Calculated properties

Within DFT-HSE06, Sr₃SnS₄ [Pm3̄m] is found to have a calculated Eg^dir of 0.833 eV.
C₁₆Cl₈N₂ [P1̄] was studied in rVV10 (remark: doubtful), where its direction-averaged hole mass mh (harmonic mean) equals 4.512 m_0.
InSeBr [P3m1] was studied in vdW-DF3-opt1, where its E_form equals -0.78 eV atom⁻¹.
delafossite silver gallate [R3̄m] (under uniaxial strain of -0.8% in the [0001] direction) was studied in DFT-HSE06, where its average electron effective mass equals 0.36 m_0.
Within WC, Nb₂PtLi₃ [Pmm2] is found to have a density of states within about 0.2 eV of the Fermi energy of 0.604 states/eV per atom.
Ti₂SiAsTe₂ [P4̄m2] was studied in r2SCAN+rVV10, where its E_form equals -0.72 eV atom⁻¹.
Within DFT-HSE06, MgPb2ZnTe4 [Pmm2] (on the lattice of MgCd2ZnTe4) is found to have an avg. NN distance rNN of 2.725 Å and an average of the 4 shortest interatomic distances from the Pb site of 3.016 Å.
Within LDA (VWN), rutile vanadium(IV) oxide (AFM ↑↑↓↓) is found to have a magnetic moment per atom of 0.00 Bohr magnetons per atom.
W₃GaC₂ [P6₃/mmc] was studied in DFT-r2SCAN, where its mean atomic volume equals 12.4 Å3/atom.
Ni₃Cu₇ [C2/m] was studied in DFT-r2SCAN, where its mean atomic volume equals 11.1 Å3/atom.
Within rVV10+SOC, UNI [P4/nmm] is found to have a maximum site-projected spin moment of 1.686 Bohr magnetons and a maximum absolute m_orb over all atomic sites of 1.797 Bohr magnetons.
VCu₃ [Pmmn] was studied in DFT-r2SCAN, where its D_calc equals 8.428 g/cm3, its avg. NN distance rNN equals 2.498 Å, its a-axis length equals 4.164 Å, its unit-cell parameter b equals 5.400 Å, its unit-cell edge length c equals 4.233 Å and its shortest distance between copper and a neighbouring atom equals 2.495 Å.